ferroelectric LiTaO3 (R3c), Sr on Ta's site | r²SCAN (remark: this charge state isn't settled) | d_min(Sr–O), q = +3: 2.31 angstrom | displacement of Sr from the lattice site in charge state +3: 0.49 angstrom | d_min(Sr–O), q = +1: 2.30 angstrom | displacement of Sr from the lattice site in charge state +1: 0.34 angstrom | d_min(Sr–O), q = -2: 2.26 angstrom | displacement of Sr from the lattice site in charge state -2: 0.22 angstrom